Formula; System; Method; Remark; Result
Σ3 (55-1)/(117) asymmetric tilt boundary about [1-10] in CsCl-type RuAl; -; PBEsol + Landauer transport; the same calculation in r2SCAN missed its lab check on pure metals' clean boundaries; "AR 1.45 fΩ m²; mean probability of electron backscattering into the (55-1) grain for incidence from that grain 66.8 %; mean probability of electron backscattering into the (117) grain for incidence from that grain 64.7 %; Landauer conductance per unit area 0.4551 ×10¹⁵ S/m²"
asymmetrical tilt grain boundary Σ3 (7 7 -11)/(-5 -5 13), rotation axis [1-10], in fcc Ir; -; LAK + Landauer transport; the same calculation in r2SCAN missed its lab check; "AR 0.664 fΩ m²; mean probability of electron backscattering into the (7 7 -11) grain for incidence from that grain 55.6 %; mean probability of electron backscattering into the (-5 -5 13) grain for incidence from that grain 57.3 %; Landauer conductance per unit area 0.8497 ×10¹⁵ S/m²"
asymmetric 22.6° grain boundary (13 -11 3)/(7 13 -9) (Σ13) in CsCl-type NiAl; -; LAK + Landauer transport; the same calculation in r2SCAN missed its lab check on pure metals' clean boundaries; "AR 0.699 fΩ m²; mean probability of electron backscattering into the (13 -11 3) grain for incidence from that grain 41.9 %; mean probability of electron backscattering into the (7 13 -9) grain for incidence from that grain 42.7 %; Landauer conductance per unit area 0.6056 ×10¹⁵ S/m²"
asymmetric 21.8° grain boundary (1 -5 3)/(1 -17 5) (Σ21) in CsCl-type RhAl; -; PBEsol + Landauer transport; the same calculation in r2SCAN missed its lab check on pure metals' clean boundaries; "AR 3.01 fΩ m²; mean probability of electron backscattering into the (1 -5 3) grain for incidence from that grain 56.2 %; mean probability of electron backscattering into the (1 -17 5) grain for incidence from that grain 58.8 %; Landauer conductance per unit area 0.1913 ×10¹⁵ S/m²"
hcp Ru(0001) / 7 atomic planes of bcc Mo(110) / hcp Ru(0001) junction; stack listed bottom to top, 15:14:15 surface unit cells, maximum strain 1.8%, twist between close-packed rows of successive crystals 11° then 11°; r2SCAN + Landauer transport; "this method missed its lab check on sharp joins of pure metals; an idealized interface"; "AR 1.49 fΩ m²; average electron reflection coefficient 71.4 %; Landauer conductance per unit area 0.4780 ×10¹⁵ S/m²"
(11-22)[1-100] symmetric tilt grain boundary of hcp Os; -; r2SCAN + Landauer transport; this method missed its lab check; "AR 0.542 fΩ m²; average electron reflection coefficient 42.8 %; Landauer conductance per unit area 0.7903 ×10¹⁵ S/m²"
Σ9 (552)/(-1-12)[1-10] asymmetric tilt grain boundary in bcc W; -; LAK + Landauer transport; the same calculation in r2SCAN missed its lab check; "AR 1.97 fΩ m²; mean probability of electron backscattering into the (552) grain for incidence from that grain 58.5 %; mean probability of electron backscattering into the (-1-12) grain for incidence from that grain 59.2 %; Landauer conductance per unit area 0.2985 ×10¹⁵ S/m²"
the antiphase boundary on (0 1 1) with displacement vector 1/2[1 0 0] in fluorite AuAl2; -; LAK + Landauer transport; the same calculation in r2SCAN missed its lab check on pure metals' clean boundaries; "AR 0.638 fΩ m²; average electron reflection coefficient 31.5 %; Landauer conductance per unit area 0.4929 ×10¹⁵ S/m²"
(50-52) twin boundary in WC-type WC; -; PBEsol + Landauer transport; the same calculation in r2SCAN missed its lab check on pure metals' clean boundaries; "AR 9.40 fΩ m²; average electron reflection coefficient 74.1 %; Landauer conductance per unit area 0.07887 ×10¹⁵ S/m²"
Σ3 (441)/(225)[1-10] asymmetric tilt grain boundary in rock-salt TiN; -; LAK + Landauer transport; the same calculation in r2SCAN missed its lab check on pure metals' clean boundaries; "AR 1.14 fΩ m²; mean probability of electron backscattering into the (441) grain for incidence from that grain 59.5 %; mean probability of electron backscattering into the (225) grain for incidence from that grain 58.8 %; Landauer conductance per unit area 0.5196 ×10¹⁵ S/m²"
Σ3 (22-1)/(001)[1-10] asymmetric tilt grain boundary in fluorite CoSi2; -; PBEsol + Landauer transport; "the same calculation in r2SCAN missed its lab check on pure metals' clean boundaries; a lower structure may exist"; "AR 2.54 fΩ m²; mean probability of electron backscattering into the (22-1) grain for incidence from that grain 67.6 %; mean probability of electron backscattering into the (001) grain for incidence from that grain 66.9 %; Landauer conductance per unit area 0.2651 ×10¹⁵ S/m²"
metal-to-metal interface of fcc Cu(111) with an interfacial C dose of 12 × 10¹⁴ at/cm²; listed bottom first, close-packed rows parallel across the junction, the two leads twinned; r2SCAN + Landauer transport; "this method missed its lab check on sharp joins of pure metals; an idealized interface; a lower structure may exist"; "AR 0.828 fΩ m²; average electron reflection coefficient 48.0 %; Landauer conductance per unit area 0.5800 ×10¹⁵ S/m²"